LAK on r2SCAN geometries run on amorphous indium gallium zinc oxide with an atomic ratio of In:Ga:Zn = 2:1:3, O atom (bonded to 2 In, 1 Ga and 1 Zn; to 1 In, 1 Ga and 1 Zn without the defect; 3.96 Å from the defect) at an O vacancy with one H 2.2 Å away (charge -1; as H on metal; the missing O was bonded to 1 Ga and 2 Zn; the metals nearest to the vacant site are In at 1.6 Å, In at 1.8 Å, Ga at 2.5 Å, Zn at 2.6 Å and Zn at 3.2 Å) (remark: such values missed their lab check; a learned potential made the glass; the structure isn't a minimum in HSE06; metals trap two of the electrons, and in HSE06 such forms are almost never as stable as charge +1; includes a lasting rearrangement of the glass) finished: ¹⁷O NMR quadrupolar coupling parameter C_Q = 3.03 MHz
PBEsol ΔSCF on r2SCAN+rVV10 geometries run on hydroxylated β-Ga2O3(010) at a terminal OH coverage of 5.8 nm⁻² and a bridging OH coverage of 5.8 nm⁻², surface Ga atom (bonded to 5 O, and to O of the adsorbate; 1.8 Å below the adsorbate-free surface's top heavy atom) beside intact adsorbed HCOOH, at a coverage of 0.73/nm² (remark: its lab check passed, but had no case like this; partly dissociated, with a bond stretched by over 18%; its calibration, in a metal, may not carry over; at best metastable, as a reacted form is lower) finished: Ga 2p3/2 binding energy (referenced to the vacuum level of the adsorbate-free surface, calibrated to one measured line) = 1122.43 eV
transition-state theory on HSE06-D3(BJ)//r2SCAN+rVV10 run on otherwise clean Si(001)-2×1, with its top layer of Ge, reaction SnH2* → SnH* + H* (decomposition of an adsorbed fragment; the group's H moves to a surface Ge atom that is bonded to its site) bridging neighbouring atoms of two dimers in one row (Ge and Ge), 2.36 nm² cell (remark: r2SCAN+rVV10 missed its lab check on barriers; the reference surface relaxed to a lower form) finished: log₁₀ k at 400 °C (barrier crossing, k in s⁻¹) = 8.5, log₁₀ k at 600 °C (barrier crossing, k in s⁻¹) = 9.5, log₁₀ k at 800 °C (barrier crossing, k in s⁻¹) = 10.1, log₁₀ k at 1000 °C (barrier crossing, k in s⁻¹) = 10.5
TASK on r2SCAN+rVV10 geometries run on a shorted capacitor of polar (Pca21) Hf0.5Zr0.5O2 (001) between Ti(0001) electrodes, 8 cation planes thick, ordered alloy, hcp Ti strained to fit the film, abrupt single-domain model, polarization counted from cubic fluorite (remark: the same calculation in r2SCAN+rVV10 missed its lab check; includes any change in the interface's bonding) finished: electron barrier change ΔΦn upon polarization switching (away from the electrode minus toward it) = 0.54 eV
optB86b-vdW on r2SCAN geometries run on Ta2N (P-31m), Os_{i} diffusion (remark: not checked against measurements) finished: barrier to migration parallel to the (001) plane = 2.07 eV, barrier to long-range 3D migration = 2.89 eV, dissolution energy of Os at the rate-limiting saddle point (reference: bulk osmium) = 8.19 eV
transition-state theory on RPBE//r2SCAN+rVV10 run on clean monoclinic HfO2 (-111) surface, reaction MeOH → OMe* + H* (dissociative adsorption), cell area 1.31 nm² (remark: r2SCAN+rVV10 missed its lab check on barriers) finished: log10 of the rate constant (s⁻¹) for reaction from the adsorbed state at 100 °C = 9.6, log10 of the rate constant (s⁻¹) for reaction from the adsorbed state at 200 °C = 10.2, log10 of the rate constant (s⁻¹) for reaction from the adsorbed state at 300 °C = 10.6, log10 of the rate constant (s⁻¹) for reaction from the adsorbed state at 400 °C = 10.9
r2SCAN+rVV10 run on Ir(100) surface carrying 27.2 adsorbed oxygen atoms per nm², with no termination before adsorption, removal of one surface atom as Ir(g), 1.18 nm² supercell (remark: not checked against measurements; a rebuilt layer, which a real surface needn't reach; an upper bound) finished: minimum removal energy over the sites sampled, any ligands coming from the surface = 7.74 eV
r2SCAN run on amorphous indium gallium zinc oxide with an atomic ratio of In:Ga:Zn = 2:1:2, In atom (bonded to 5 O; 2.57 Å from the defect) at an O vacancy holding two H (charge +2; as one H on metal and a hydroxyl; the missing O was bonded to 3 In and 1 Zn; nearest metals Zn at 1.9 Å, In at 2.1 Å, In at 2.2 Å, Ga at 3.7 Å and In at 3.8 Å) (remark: such values missed their lab check, which had only other elements; a learned potential made the glass) finished: ¹¹⁵In NQCC (C_Q) = -192 MHz, asymmetry parameter of the nuclear quadrupole interaction = 0.40
harmonic transition-state theory on RPBE//rev-vdW-DF2 run on N2H4(ads) → NH2NH(ads) + H(ads) on Mo(110) at an I precoverage of 6.2 nm⁻², supercell area of 1.12 nm² finished: decadic logarithm of the forward rate coefficient in s⁻¹ at 200 °C = 5.9, decadic logarithm of the forward rate coefficient in s⁻¹ at 300 °C = 7.2, decadic logarithm of the forward rate coefficient in s⁻¹ at 400 °C = 8.0, log10 of the reverse rate coefficient in s⁻¹ per surface site at 300 °C, for unit coverages of the reacting species = -0.7
PBEsol run on 3-atom niobium nucleus on the clean α-Al2O3(0001) surface, putative global minimum, unreacted with the surface (remark: the same calculation in r2SCAN+rVV10 missed its lab check; a much lower form may have been missed; the heaped form may be barely stable, or a saddle) finished: average adatom–adatom binding energy per atom of the cluster, isolated-adatom reference (positive = attractive) = 1.74 eV, energy to remove one atom from the cluster as an isolated adatom = 3.23 eV, per-atom energy with the bulk metal as zero = 2.47 eV
HSE06 run on interstitial H near the interface of amorphous Al2O3 on ZnO(11-20), z = 1.9 Å into a-Al2O3 (z = 0 at interface 1), nearest bonded atoms 1 O at q = +1 and 1 Al at q = -1 (remark: one site in one model; this method missed its lab check) finished: Fermi contact coupling of 1H at the atom carrying the most spin, charge state 0 = 1034.8 MHz
LC-ωPBE-D3(BJ)/SMD//B3LYP-D4 run on aqueous reaction of HF2⁻ and NH4⁺ with Si(OH)2F-NHSiH3 (a model cluster for Si3N4) that breaks the Si–N bond, 3 extra explicit H2O, [preassociated etchant] = 1 M, associative mechanism (remark: this method missed its lab check) finished: G(product complex) − G(separated reactants) at 25 °C = -28.9 kJ/mol